| Crystal | Symmetry | Method | Mean distance from the Sn site to its 4 nearest neighbours [Å] |
|---|---|---|---|
| barium beryllium tin oxide (BaBeSnO4) | Cm, No. 8 | r2SCAN meta-GGA | 1.946 |